Calculated properties

- La3AgAl3Ge2 (space group P31m), neutral Ge interstitial, 27-atom cell: DFT-r2SCAN average DOS within approximately ±0.4 eV of the Fermi level 0.404 states/eV per atom
- orthorhombic distrontium cuprate (Sr2CuO3) (space group Immm, #71): DFT-r2SCAN average DOS within approximately ±0.4 eV of the Fermi level 0.124 states/eV per atom
- orthorhombic Ag5In2Sn (space group Pmmm, #47): HSE12s (remark: doubtful: the k-mesh, or the interpolation on it, may be too coarse) average DOS within approximately ±0.4 eV of the Fermi level 0.289 states/eV per atom
- monoclinic Fe3PtPd2Ni2 (space group Cm, #8), neutral v(Ni), simulation box of 32 atoms: DFT-PBEsol average DOS within approximately ±0.4 eV of the Fermi level 0.896 states/eV per atom, spin polarisation in the vicinity of the Fermi level -52.01 %, net magnetic moment of the simulation cell (spin only) 43.15 μ_B, maximum atom-resolved spin moment 3.056 μ_B
- CaTi2O4 (space group Cmcm), Zn substituting for Ti, 1 in 12: DFT-PBEsol average DOS within approximately ±0.4 eV of the Fermi level 0.393 states/eV per atom
- hexagonal SrAgSi (space group P63/mmc, #194), Ge(Si), 1 of 8 replaced: DFT-HSE06 average DOS within approximately ±0.4 eV of the Fermi level 0.563 states/eV per atom
- Hf4SSe6Te (space group P3m1), neutral Se vacancy (site 1 of 6), 36-atom cell: HSE06+D3(BJ) average DOS within approximately ±0.4 eV of the Fermi level 0.253 states/eV per atom
- tetragonal LaZnGa3 (space group I4mm, #107): DFT-r2SCAN average DOS within approximately ±0.4 eV of the Fermi level 0.245 states/eV per atom
- tetragonal MgTiRh4Zn2 (space group P4/mmm, #123), neutral v(Zn) (site 2 of 2), simulation box of 32 atoms: rev-vdW-DF2 average DOS within approximately ±0.4 eV of the Fermi level 0.507 states/eV per atom
- δ-AuSn (space group P63/mmc, #194), Ti(Sn), x_Ti = 6.25%: DFT-PBEsol average DOS within approximately ±0.4 eV of the Fermi level 0.447 states/eV per atom, spin polarisation in the vicinity of the Fermi level 10.10 %, net magnetic moment of the simulation cell (spin only) 0.988 μ_B, maximum atom-resolved spin moment 0.658 μ_B
- tetragonal SrSc2In3 (space group P4/mmm, #123), Cd(In) (14-fold site), 1 of 12 replaced: r²SCAN+SOC average DOS within approximately ±0.4 eV of the Fermi level 0.637 states/eV per atom
- cubic Co16Al15W (space group Fm-3m, #225): DFT-PBEsol average DOS within approximately ±0.4 eV of the Fermi level 0.595 states/eV per atom, spin polarisation in the vicinity of the Fermi level 16.06 %, maximum atom-resolved spin moment 0.231 μ_B
- tetragonal Pd9GaSn2 (space group I4mm, #107), neutral v(Sn) (site 2 of 2), simulation box of 24 atoms: r²SCAN+SOC average DOS within approximately ±0.4 eV of the Fermi level 0.652 states/eV per atom
- tetragonal HfRh2Ga (space group I4/mmm, #139), neutral v(Rh), simulation box of 32 atoms: DFT-HSE06 average DOS within approximately ±0.4 eV of the Fermi level 0.272 states/eV per atom
- hexagonal Zr3Ti3GaSb2 (space group P-62m, #189), Hf(Ti), x_Hf = 16.7%: DFT-HSE06 average DOS within approximately ±0.4 eV of the Fermi level 0.317 states/eV per atom
- Ca3Ag2Zn (space group Cmmm), neutral Ag vacancy, 24-atom cell: vdW-DF-cx average DOS within approximately ±0.4 eV of the Fermi level 0.722 states/eV per atom
- MgLa2Ni4Sb3 (space group P-4m2), neutral Mg-on-Sb antisite (5-fold site), 30-atom cell: DFT-r2SCAN average DOS within approximately ±0.4 eV of the Fermi level 0.588 states/eV per atom
- orthorhombic La4Pt3Au (space group Pmm2, #25): r²SCAN+SOC average DOS within approximately ±0.4 eV of the Fermi level 0.723 states/eV per atom
- rhombohedral Zr3NO (space group R-3, #148), neutral Zr(i), simulation box of 30 atoms: DFT-HSE06 average DOS within approximately ±0.4 eV of the Fermi level 0.325 states/eV per atom
- hexagonal MnCoGe (space group P63/mmc), V substituting for Mn, 1 in 12: DFT-PBEsol (remark: doubtful) average DOS within approximately ±0.4 eV of the Fermi level 0.817 states/eV per atom, spin polarisation in the vicinity of the Fermi level -11.85 %, net magnetic moment of the simulation cell (spin only) 30.95 μ_B, maximum atom-resolved spin moment 2.646 μ_B
- rhombohedral GeSi7 (space group R-3m, #166), As(Ge), +0.8% biaxial strain in the (0001) plane (cubic {111}), 25% As substitution: r²SCAN+D3(BJ) average DOS within approximately ±0.4 eV of the Fermi level 0.412 states/eV per atom
- keithconnite (Pd20Te7), Se(Te) (12-fold site), 1 of 14 replaced: SCAN+rVV10 average DOS within approximately ±0.4 eV of the Fermi level 0.424 states/eV per atom
- rhombohedral Y2PTe (space group R-3m, #166), As(P), x_As = 14.3%: r²SCAN-L average DOS within approximately ±0.4 eV of the Fermi level 0.372 states/eV per atom
- tetragonal Cr5MnSi2 (space group P-4m2, #115): SG4 average DOS within approximately ±0.4 eV of the Fermi level 0.780 states/eV per atom
- L12 TiPt3 (space group Pm-3m, #221), Mg(Ti), 1 of 8 replaced: r²SCAN+SOC (remark: doubtful) average DOS within approximately ±0.4 eV of the Fermi level 0.394 states/eV per atom
- In4N3P (space group P3m1): DFT-HSE06 average DOS within approximately ±0.4 eV of the Fermi level 0.061 states/eV per atom
- rhombohedral ScRu2RhGa4 (space group R-3m, #166): r²SCAN-L average DOS within approximately ±0.4 eV of the Fermi level 0.376 states/eV per atom
- tetragonal La2Ru4Al3InB2 (space group I4mm, #107): DFT-r2SCAN average DOS within approximately ±0.4 eV of the Fermi level 0.373 states/eV per atom, E_mix (ref. LaRu2Al2B and LaRu2In2B, both P4/mmm) -2.813 meV/atom
- tetragonal MgIr2In (space group P4/mmm, #123), neutral Ir(Mg), simulation box of 32 atoms: DFT-PBEsol average DOS within approximately ±0.4 eV of the Fermi level 0.420 states/eV per atom
- trigonal SrRuIrO6 (space group P312, #149), neutral F(i), simulation box of 27 atoms: DFT-PBEsol average DOS within approximately ±0.4 eV of the Fermi level 0.511 states/eV per atom, spin polarisation in the vicinity of the Fermi level 6.62 %, net magnetic moment of the simulation cell (spin only) 1.975 μ_B, maximum atom-resolved spin moment 0.434 μ_B
- rhombohedral V7Zn (space group R-3m, #166): DFT-PBEsol average DOS within approximately ±0.4 eV of the Fermi level 1.190 states/eV per atom
- Zr3C2Si (space group P63/mmc), neutral C vacancy, 36-atom cell: DFT-PBEsol average DOS within approximately ±0.4 eV of the Fermi level 0.354 states/eV per atom